DFT results

1. Ba4CoCuO6 (C2/m): DFT (LDA) (remark: doubtful: it includes the strain energy of another functional's geometry) ΔE$_{f}$ -2.36 eV per atom
2. Cu8SF6 (R-3): PET-MAD-S 1.6 (machine-learned potential) bulk modulus K 65 GPa
3. MgLaNiSi2 (I-4m2), on the lattice of MgLaPdSi2: DFT-HSE06 density of states within about 0.2 eV of the Fermi energy 0.226 states/eV per atom
4. AlZnAsS (R3m): MACE-MPA-0 (machine-learned potential) G$_{H}$ 31.58 GPa, modulus of elasticity (Hill average) 82.64 GPa, elastic stiffness c11 118.2 GPa, elastic stiffness c12 50.04 GPa, elastic stiffness c13 43.26 GPa, elastic stiffness c33 138.2 GPa
5. Ti$_{2}$WHfSi$_{4}$ (Pmm2): DFT-PBEsol bulk modulus K 158 GPa
6. LaCrO3 (R-3c): mBEEF (remark: not the ground state) magnetic moment 0.60 μB per atom
7. Sc3In3AlGaN8 (P2/m): PET-OMat-S (machine-learned potential) ΔE$_{f}$ -0.71 eV per atom
8. AlLuSi$_{2}$O$_{7}$ (C2): r2SCAN+D3(BJ)-ATM volume 10.7 A^3/atom